Computed values

Compound; Space group; Case; Theory; Result
Ti3Sn; Pm-3m; +3.38% shear strain between [110] and [001]; PET-MAD-S 1.6 (machine-learned potential); "energy relative to the unstrained cell 3.963 meV/atom; shear stress 2.146 GPa"
AgCd2GaSe4; Cm; +2% biaxial strain in the (010) plane; SevenNet-0+D3(BJ) (machine-learned potential); "energy relative to the unstrained cell 3.820 meV/atom; mean in-plane stress, positive in tension 1.168 GPa"